DFT results

Task: estimate the DFT (LDA) result for TaMo₂Si₃C₆ in P3m1.
Answer: N(E) within ~0.4 eV of EF 0.432 states/eV per atom